Computed values

Compound  System  Method  Remark  Hirshfeld moment of Cs [μB]  Net spin moment [μB]
single Cs atom on freestanding 1T-HfS2 monolayer with one S vacancy in the top S layer  activated state for permeation through the membrane  r2SCAN+rVV10  the spin state depends on the k-mesh  0.00  1